Compound & Functional & Largest longitudinal-mode acousto-optic figure of merit [10⁻¹⁵ s³/kg] & Maximum Brillouin figure of merit n⁷p²/(ρv) [10⁻⁹ m² s/kg] & dn_avg/dP [10⁻³ per GPa] & Maximum stress-optic constant C [per TPa] \\
\hline
double perovskite tricalcium tungstate & r²SCAN+rVV10 & 0.70 & 64.0 & 1.95 & 4.07 \\